DFT results

[r2SCAN+rVV10 with HSE06 band edges] LiH(100) with a hexagonal CdS(10-10) overlayer: VBO (CdS relative to LiH) = 0.0158 eV, CBO (CdS relative to LiH) = -1.76 eV
[r2SCAN+rVV10] ScAl3(100) on SrNbO3(010): work of separation (WoS) = 2.22 J m⁻², minimum interfacial distance = 2.01 angstrom, V_CPD = 1.77 eV
[r2SCAN+rVV10] TbHg(110) on BaBiO3(111) (remark: this method failed a lab check: work of separation): work of separation (WoS) = 3.81 J m⁻²
[DFT-r2SCAN] SrBeSiO4 (P4_122, #91), (111)-oriented surface (remark: may be polar): surface energy σ = 1.13 J m⁻²
[DFT-r2SCAN] Ge2SiAs4 (I-4, #82): magnetic moment = 0.00 μB/atom
[r2SCAN+rVV10 with HSE06 band edges] V3B2(110) contact on In2O3(110) (remark: this method failed a lab check: a barrier's change between two metals on one substrate): Schottky barrier height for electrons = -0.544 eV, Schottky barrier height for holes = 3.15 eV
[r2SCAN+rVV10 with HSE06 band edges] PtTeS/PtTe2 van der Waals heterostructure (remark: unreliable, as it has next to no gap): CBO (PtTeS relative to PtTe2) = -0.740 eV
[r2SCAN+rVV10] Ru(10-10) on MgB4(001) (remark: this method failed a lab check: work of separation): work of separation (WoS) = 5.72 J m⁻²
[r2SCAN+rVV10 with HSE06 band edges] Au(111) contact on K2PtCl6(111) (remark: this method failed a lab check: a barrier's change between two metals on one substrate): Schottky barrier height for electrons = 0.430 eV, Schottky barrier height for holes = 2.50 eV
[r2SCAN+rVV10] KErS2(10-11) on SnO2(100): work of separation (WoS) = 0.772 J m⁻², minimum interfacial distance = 2.27 angstrom, interfacial dipole energy = -2.00 eV
[r2SCAN+rVV10 with HSE06 band edges] MnS(100) with a MgS(100) overlayer: VBO (MgS relative to MnS) = -0.995 eV, CBO (MgS relative to MnS) = 0.0197 eV
[r2SCAN+rVV10] C2/m Ni3Sn4(100) on P63mc BeO(10-10): minimum interfacial distance = 1.93 angstrom, interfacial dipole energy = 0.718 eV
[r2SCAN+rVV10] SnO(001) on P(010): work of separation (WoS) = 0.310 J m⁻², minimum interfacial distance = 3.70 angstrom, interfacial dipole energy = -0.217 eV
[DFT-r2SCAN] BaTa in contact with a-Al2O3 (remark: a learned potential made the glass): vacuum work function of the electrode cleaved from the insulator = 2.32 eV, unrelaxed interfacial separation energy per unit area = 2.15 J m⁻²
[r2SCAN+rVV10] LiZn(100) on AlGaN2(010) [wurtzite (10-10)] (remark: this method failed a lab check: work of separation): work of separation (WoS) = 1.59 J m⁻²
[DFT-r2SCAN] Lu2HfTi3Ga3N3 (Cm), (010) surface: surface energy σ = 1.92 J m⁻²